First-principles data

Task: estimate the DD-PBE0 + transition-state theory with r²SCAN prefactors result for interstitial H in amorphous InGaZnO4 of low density (4.75 g/cm³) (168-atom sample no. 7) (remark: a learned potential made the glass; the activation energy is too high, to judge by measurements).
Answer: activation energy for defect diffusion (charge +1, 100–400 °C) 1.64 eV and lg(D_0 / cm² s⁻¹), charge state +1, Arrhenius fit over 100–400 °C -0.9